Calculated properties

When a Hf atom (in C6H19HfInN3O2; bonded to O and 3 N) of the adsorbed product of the step In-O-H* + Hf(NMe2)4 → In-O-Hf(NMe2)3* + HNMe2 (earlier: InMe3 binds at O-H and loses Me as CH4, then H2O replaces the grafted group's Me with OH, releasing CH4 (twice)) on α-cristobalite SiO2(101) with 4.9 Q³ silanols/nm² (surface concentration Γ = 0.61 nm⁻²) is calculated with PBEsol ΔSCF on r²SCAN+rVV10 geometries (remark: not checked against measurements; the product may have lower forms; less sure for a transition metal in a compound), the Hf 4f7/2 core-level shift referenced to Hf bound to 4 N in gaseous TDMAH is 1.23 eV.

When AlCp adsorbed on Al/Co-terminated CoAl(110) is calculated with rev-vdW-DF2, the ΔZPE_ads is 0.04 eV, the q_Bader(ads) is 0.81 e, the work function change upon adsorption at one adsorbate per 0.91 nm² is -0.81 eV and the ω_max of the adsorbate (harmonic) is 3156 cm-1.

We ran PBE0-D3(BJ)/SMD//B3LYP-D4 on the cleavage of the Si-O bond in the HSQ model cluster SiH2(OSiH3)-OSiH3 by aqueous F⁻ (3 extra explicit H2O, [etchant] = 1 M, associative pathway) (remark: this method missed its lab check; rough, as its top isn't a saddle) and found that its free energy of activation ΔG_act (25 °C, max. rise from reactants or any prior minimum) is 122.6 kJ/mol and its log₁₀(k_TST/s⁻¹) per bond (25 °C, [etchant] = 1 M) is -8.7.

When one H2 molecule in amorphous hydrogenated silicon carbonitride (a-SiCN:H) containing 39 at.% hydrogen (Si36N22C28H54 model) (in one cell's bottleneck (nearest atom of the empty glass 2.03 Å from its center), at the TS, where the tightest contact is H···H at 2.22 Å) is calculated with r²SCAN+rVV10 (remark: the glass is a bond-switching model), the highest harmonic frequency of the guest (host atoms fixed) is 4380 cm-1, the 2nd highest guest harmonic frequency in the frozen-host approximation is 430 cm-1, the 3rd highest harmonic eigenfrequency of the guest with the glass immobilised is 290 cm-1, the rigid-host harmonic frequency ω of guest mode 4 (in descending order of frequency) is 240 cm-1 and the rigid-host harmonic frequency ω of guest mode 5 (in descending order of frequency) is 170 cm-1.

When the reactant complex of the gas-phase abstraction MoH2Cp2 + O → MoHCp2 + OH (spin multiplicity 3) is calculated with PBE0-D3(BJ)//ωB97X-D3(BJ) (remark: not checked against measurements), the enthalpy minus the summed enthalpies of the isolated reactants, all at 298 K is -125.6 kJ/mol.

We ran DFT (r2SCAN) on an O atom (bonded to 2 In and 2 Zn; 3.81 Å from the defect) at an O vacancy (charge +2; the missing O was bonded to 2 Ga and 1 Zn; nearest metals Ga at 1.8 Å, Zn at 2.0 Å, Ga at 2.1 Å, Ga at 3.3 Å and Ga at 3.7 Å) in low-density a-InGaZnO4 (ρ = 5.53 g/cm³) (remark: not checked against measurements; a learned potential made the glass; without the cell's charged background, about 0.2 eV higher per unit of positive charge; with the core hole its sign may differ) and found that its initial-state chemical shift of the O 1s binding energy from its mean in the defect-free film is -0.37 eV and its defect-induced initial-state shift in the O 1s binding energy of the same atom is -0.23 eV.

We ran scalar-relativistic ωB97M-V on a neutral Mg atom interacting with a neutral Ta atom in vacuum (lowest electronic state found, relative to the separated-atom limit) (remark: not checked against measurements) and found that its potential energy of interaction with the atoms 0.25 Å apart is 8335.9 eV, its potential energy of interaction with the atoms 0.3 Å apart is 5295.1 eV, its potential energy of interaction with the atoms 0.35 Å apart is 3520.2 eV, its potential energy of interaction with the atoms 0.4 Å apart is 2441.5 eV, its potential energy of interaction with the atoms 0.45 Å apart is 1744.9 eV and its potential energy of interaction with the atoms 0.5 Å apart is 1268.0 eV.

When the elementary step Ti(NH3)Br* → TiBr* + NH3* on TiN(100) with mixed N/Ti termination is calculated with harmonic transition-state theory on optB88-vdW//rev-vdW-DF2 (remark: the same calculation in rev-vdW-DF2 missed its lab check on barriers), the log10(k_f/s⁻¹) at 200 °C is 6.9, the log10(k_f/s⁻¹) at 300 °C is 7.9 and the log10(k_f/s⁻¹) at 400 °C is 8.6.